Computed values

| Crystal | Space group | Functional | Result |
|---|---|---|---|
| PdPt9Sn2 | P4/mmm | r2SCAN | DOS at EF with SOC 0.87 per eV per atom |
| HfRh6As4 | P-6m2 | r2SCAN | DOS at EF with SOC 0.48 per eV per atom |
| Al4 Ga1 La2 Pt3 | P4̄m2 | r2SCAN | DOS at EF with SOC 0.60 per eV per atom |
| Ag2 Au1 In1 Sr1 | Imm2 | r2SCAN | DOS at EF with SOC 0.33 per eV per atom |
| In1 Ir2 Rh1 Y3 Zn2 | Amm2 | r2SCAN | DOS at EF with SOC 0.59 per eV per atom |
| Bi5 Cd2 In1 | Cm | r²SCAN+rVV10 | DOS at EF with SOC 0.41 per eV per atom |
| Bi1 Ca1 Sb1 Zn2 | P3m1 | r²SCAN+rVV10 | DOS at EF with SOC 0.04 per eV per atom |
| La2Pt2Au3 | C2/m | r2SCAN | DOS at EF with SOC 0.41 per eV per atom |
| FeRh3Ir4 | C2/m | r2SCAN | DOS at EF with SOC 0.99 per eV per atom; atomization energy per atom with SOC 5.80 eV/atom |
| Mn3 Nb2 Pt4 | C2/m | r2SCAN | DOS at EF with SOC 0.55 per eV per atom; atomization energy per atom with SOC 5.36 eV/atom |
| TiTe2 | P63mc | r²SCAN+rVV10 | DOS at EF with SOC 0.48 per eV per atom |
| Ca3 N3 Os1 | Cmcm | r2SCAN | DOS at EF with SOC 0.24 per eV per atom; atomization energy per atom with SOC 4.94 eV/atom |
| Al4 Au3 Ca2 In1 | P4̄m2 | r2SCAN | DOS at EF with SOC 0.41 per eV per atom |
| As2 Hf1 Te2 Ti1 | Imm2 | r2SCAN | DOS at EF with SOC 0.11 per eV per atom |
| Au2 Ba2 Cu1 | C2/m | r2SCAN | DOS at EF with SOC 0.55 per eV per atom |
| Co2 Sn2 Zr1 | Pmmn | r2SCAN | DOS at EF with SOC 0.33 per eV per atom |
| Ga2 Ir1 La1 Pd1 | P4/nmm | r2SCAN | DOS at EF with SOC 0.72 per eV per atom |
| FeCo3Pt4 | Pmma | r2SCAN | DOS at EF with SOC 0.47 per eV per atom; atomization energy per atom with SOC 5.08 eV/atom |
| Bi1 O6 Pd1 Sr2 | P2₁/c | r2SCAN | DOS at EF with SOC 0.18 per eV per atom |
| Bi1 Mg14 Zr1 | Amm2 | r2SCAN | DOS at EF with SOC 0.43 per eV per atom |
| Cr1 Ir1 O4 | P2/c | r²SCAN+U | DOS at EF with SOC 0.40 per eV per atom |
| Pd6PtIn2 | Fmmm | r2SCAN | DOS at EF with SOC 0.46 per eV per atom |
| Au1 Pd2 Zn1 | P4/mmm | r2SCAN | DOS at EF with SOC 0.25 per eV per atom |
| Cr4 V5 W1 | P4/mmm | r2SCAN | DOS at EF with SOC 0.90 per eV per atom; atomization energy per atom with SOC 4.45 eV/atom |